Simulation summary

solid W(C9H14N2)(CO)5 (C9H14N2 has SMILES C=CCN1[C-]=[N+](CC=C)CC1) (molecular solid crystallizing in P21/c, primitive cell containing 4 formula units) was studied in r2SCAN+rVV10//rev-vdW-DF2 (remark: the same calculation in rev-vdW-DF2 missed its lab check on differences between like compounds; melting and decomposition are ignored), where its decimal logarithm of the saturated vapour pressure in Pa at 25 °C equals -4.9, its decimal logarithm of the saturated vapour pressure in Pa at 75 °C equals -1.5, its decimal logarithm of the saturated vapour pressure in Pa at 125 °C equals 1.0, its decimal logarithm of the saturated vapour pressure in Pa at 175 °C equals 3.0 and its sublimation temperature at 1 Torr vapor pressure equals 425 K.
Within ωB97M-V/SMD//B3LYP-D4 with no outer waters, the aqueous conversion of [Cd(SO4)2(H2O)4]²⁻ (octahedral, singlet, ligand bound by 2 sulfuryl O) to [Cd(SO4)2(H2O)5]²⁻ (pentagonal bipyramidal, singlet, ligand bound by 2 sulfuryl O) (balanced by liquid water; ligand, in any protonation state: sulfate) (remark: not checked against measurements) is found to have a standard-state Gibbs free energy change (25 °C) of 18.9 kJ mol⁻¹.